Simulation summary

## CoMgO2 (P3m1)
SevenNet-0 (machine-learned potential) results
shear modulus (VRH average): 30.49 GPa
Young's modulus E in the Hill approximation: 84.21 GPa
elastic stiffness constant C11: 162.1 GPa
elastic stiffness constant C12: 101.5 GPa
elastic stiffness constant C13: 91.93 GPa
elastic stiffness constant C33: 167.3 GPa

## ZnCa2O2Cl2 (I4/mmm)
SevenNet-0 (machine-learned potential) results
shear modulus (VRH average): 31.68 GPa
Young's modulus E in the Hill approximation: 81.34 GPa
elastic stiffness constant C11: 142.0 GPa
elastic stiffness constant C12: 84.14 GPa
elastic stiffness constant C13: 33.87 GPa
elastic stiffness constant C33: 59.86 GPa

## Nb4Na2O11 (C2/m)
SevenNet-0+D3(BJ) (machine-learned potential) results
shear modulus (VRH average): 22.83 GPa
Young's modulus E in the Hill approximation: 60.10 GPa
Poisson's ratio (Voigt–Reuss–Hill average): 0.316
speed of sound (longitudinal, polycrystalline): 4.647 km s⁻¹
polycrystalline shear wave velocity: 2.409 km s⁻¹
θD from elastic constants: 327.4 K

## SnOS (P213)
DFT (r2SCAN) results
shear modulus (VRH average): 21.45 GPa
Young's modulus E in the Hill approximation: 60.58 GPa
elastic stiffness constant C11: 142.6 GPa
elastic stiffness constant C12: 100.7 GPa
elastic stiffness constant C44: 21.79 GPa